Simulation summary

Q: What does r2SCAN+SOC give for the (010) face of LaAu6 in C2/c (t_film = 7.8 Å) (remark: doubtful: it includes the strain energy of another functional's geometry)?
A: The surface energy γ is 1.0 J/m2.

Q: What does PET-OMAD-S (machine-learned potential) give for the (010) face of CuGe2As3 in Cc (t_film = 17.8 Å)?
A: The surface energy γ is 0.6 J/m2.

Task: estimate the PBEsol result for the (100) surface of TaWO4 in Pmn21 (4.1 Å film).
Answer: surface energy γ 1.8 J/m2

Task: estimate the r2SCAN result for the (10-10) surface of BaPdAg2Ga4 in R-3m (6.3 Å film).
Answer: surface energy γ 0.8 J/m2

Q: What does r2SCAN give for the (101) face of Ti5GaSb2 in I4/mcm (t_film = 9.2 Å)?
A: The surface energy γ is 1.6 J/m2.

Q: What does AM05 give for the (110) face of ZrGeO4 in I41/amd (t_film = 4.7 Å) (remark: doubtful: it includes the strain energy of another functional's geometry)?
A: The surface energy γ is 1.1 J/m2.

Task: estimate the PET-OMat-S (machine-learned potential) result for the (001) surface of Mg2YPd in Cmcm (16.5 Å film).
Answer: surface energy γ 0.9 J/m2

Q: What does r2SCAN give for the (100) face of D022 NbAl3 (t_film = 3.8 Å)?
A: The surface energy γ is 2.2 J/m2.

Task: estimate the SevenNet-l3i5 (machine-learned potential) result for the (11-20) surface of TiV2NiSi2 in R-3m (3.7 Å film).
Answer: surface energy γ 1.6 J/m2

Task: estimate the PBEsol result for the (100) face of CeIr2Sn2 in P4/nmm (t_film = 8.8 Å).
Answer: surface energy γ 1.0 J/m2

Q: What does MACE-MPA-0 (machine-learned potential) give for the (110) face of SnCoGe in F-43m (t_film = 10.4 Å)?
A: The surface energy γ is 1.0 J/m2.

Q: What does vdW-DF3-opt2 give for the (010) face of LiCNS in Pnma (t_film = 7.3 Å) (remark: doubtful: it includes the strain energy of another functional's geometry)?
A: The surface energy γ is 0.2 J/m2.

Q: What does EAM (force field) give for the (100) surface of TaAu5 in C2/m (17.9 Å film)?
A: The surface energy γ is 0.7 J/m2.

Task: estimate the PBEsol result for the (101) face of Ti2Cr in I4/mmm (t_film = 5.8 Å).
Answer: surface energy γ 2.5 J/m2

Q: What does TM give for the (010) face of Ag2Al in P21/m (t_film = 10.4 Å) (remark: doubtful: it includes the strain energy of another functional's geometry)?
A: The surface energy γ is 1.4 J/m2.

Task: estimate the PET-OMat-S (machine-learned potential) result for the (11-20) face of CaLaNi4Ge2 in P-6m2 (t_film = 8.1 Å).
Answer: surface energy γ 1.2 J/m2

Q: What does PBEsol give for the (100) face of Sc2PdSi2 in P4/mbm (t_film = 12.6 Å)?
A: The surface energy γ is 1.8 J/m2.

Q: What does PBEsol+SOC give for the (001) face of CoNi4 in I4/m (t_film = 3.5 Å) (remark: doubtful: it includes the strain energy of another functional's geometry)?
A: The surface energy γ is 2.6 J/m2.

Task: estimate the PET-OMat-S (machine-learned potential) result for the (001) face of Pd8Cu3 in C2/m (t_film = 9.4 Å).
Answer: surface energy γ 1.7 J/m2

Task: estimate the r2SCAN result for the (10-11) surface of Ir3Co2 in R-3m (9.2 Å film).
Answer: surface energy γ 2.7 J/m2

Q: What does HSE06 give for the (110) surface of RuCo2Ni2Al5 in P4mm (8.2 Å film) (remark: doubtful: it includes the strain energy of another functional's geometry)?
A: The surface energy γ is 2.0 J/m2.

Task: estimate the PBEsol result for the (001) face of TiPd8 in I4/mmm (t_film = 3.9 Å).
Answer: surface energy γ 2.0 J/m2

Q: What does SG4 give for the (11-20) surface of ZnGaAsS in R3m (13.7 Å film) (remark: doubtful: it includes the strain energy of another functional's geometry)?
A: The surface energy γ is 0.5 J/m2.

Q: What does MACE-MPA-0 (machine-learned potential) give for the (110) face of MgAu2Sn in Fm-3m (t_film = 4.8 Å)?
A: The surface energy γ is 0.4 J/m2.

Task: estimate the vdW-DF2 result for the (101) surface of W3MoCr2 in P4/mmm (11.6 Å film) (remark: doubtful: it includes the strain energy of another functional's geometry).
Answer: surface energy γ 2.9 J/m2

Q: What does MACE-MPA-0 (machine-learned potential) give for the (010) surface of SrCa3Zn in Cm (4.1 Å film)?
A: The surface energy γ is 0.4 J/m2.

Q: What does EAM (force field) give for the (100) face of MgPt5Pd2 in I4/mmm (t_film = 9.7 Å)?
A: The surface energy γ is 1.8 J/m2.

Q: What does PBEsol give for the (100) face of Hg2SnSiAs4 in I-4 (t_film = 15.0 Å)?
A: The surface energy γ is 0.5 J/m2.

Task: estimate the optB86b-vdW result for the (100) face of SrCuPtGe2 in I-4m2 (t_film = 12.9 Å) (remark: doubtful: it includes the strain energy of another functional's geometry).
Answer: surface energy γ 1.0 J/m2

Q: What does optB88-vdW give for the (11-20) face of CsAuF6 in R-3 (t_film = 11.9 Å) (remark: doubtful: it includes the strain energy of another functional's geometry)?
A: The surface energy γ is 0.2 J/m2.

Task: estimate the r2SCAN+SOC result for the (010) face of ZrTaW2C4 in P21/m (t_film = 7.8 Å) (remark: doubtful: it includes the strain energy of another functional's geometry).
Answer: surface energy γ 3.1 J/m2

Q: What does HSE12 give for the (11-20) face of TiTa2NbMo4 in R-3m (t_film = 11.3 Å) (remark: doubtful: it includes the strain energy of another functional's geometry)?
A: The surface energy γ is 2.8 J/m2.